First-principles data

| Formula | Symmetry | System | Functional | ΔM_tot of the cell on adding one P atom [μ_B] |
|---|---|---|---|---|
| Zr4C3N | R-3m | interstitial P | r2SCAN meta-GGA | 0.00 |
| orthorhombic ScFeB4 | Pbam | P_i | r2SCAN meta-GGA | 3.72 |
| cubic Ti7SiN8 | Fm-3m | P_i | r2SCAN meta-GGA | 0.00 |
| Ni13Pt2 | P-1 | interstitial P | r2SCAN meta-GGA | -1.51 |